DFT results

Within SOGGA, NbO [Pm-3m] is found to have a density of states within about 0.4 eV of the Fermi energy of 0.392 states/eV per atom.